r²SCAN+D3(BJ) run on monoclinic Hg2Br3I in Cm, #8 finished: direction-averaged hole mass mh (harmonic mean) = 0.855 m0